Simulation summary

According to PBE+D3(BJ), a two-dimensional structure of vanadium selenide VSe₂ (P-3m1) (4-layer) has an average nearest-neighbor distance of 2.473 Å, a distance between the outermost atomic planes of 21.14 Å and a mean layer spacing of 5.990 Å.

According to PBEsol, a (100)-oriented surface of strontium iron oxide SrFe₂O₃ (Cmmm) (3.8 Å thick film) has a surface energy of 0.9 J m⁻².

According to PBE0@PBE, a sheet of ZrPtS2Se2 (Pm) (2 layers) (remark: doubtful) has an ionization potential of 5.9 eV.

At the mBJ level, the yttrium scandium aluminum nitride YScAl₄N₆ (Pm) shows an average electron effective mass of 0.63 m₀.

According to HSE03, Ge substituting for P (Ge_P) in In₂PN (P-4m2) (substitution level 1/8) has a calculated gap between the highest occupied and lowest unoccupied levels of 0.000 eV.

According to PBEsol, a (11-20)-oriented surface of ordered SnS₀.₅Te₀.₅ (R-3m) (8.5 Å thick film) has an ionization potential of 4.5 eV.

At the PBE0@PBE level, In2TeSe (P1) shows a calculated largest energy gap near the Fermi level of 1.515 eV and a calculated gap between the highest occupied and lowest unoccupied levels of 1.515 eV.

At the r2SCAN+D3(BJ) level, Se substituting for Te (Se_Te) (3-fold site) in indium telluride In₃Te₄ (R-3m) (substitution level 1/16) shows an electronic density of states near the Fermi level (within about 0.4 eV) of 0.220 states/eV per atom.

At the PBE+D3 level, a neutral H interstitial in Li5SbO5 (C2/m) (44-atom cell) (remark: doubtful: the moment doesn't fit the electron count, so bands are partly filled on this k-mesh) shows a net μ_spin per cell of 0.778 μ_B and a maximum site-projected spin moment of 0.406 μ_B.

At the rev-vdW-DF2 level, a neutral H interstitial defect (Hᵢ) in WMoSe₂Te₂ (P3m1) (24-atom host supercell, chemical potentials taken from the elemental phases) shows an E_f of 0.8 eV.

At the rev-vdW-DF2 level, CdGeHf₂Cl₁₂ (R-3m) shows an energy of mixing ΔE_mix (reference states: CdHfCl₆ and GeHfCl₆, both in space group R-3m) of -0.766 meV per atom.

At the r²SCAN level, an Al substitutional (Al_Ge) in BC8 Ge (substitution level 1/32) shows a substitution energy of 0.0 eV.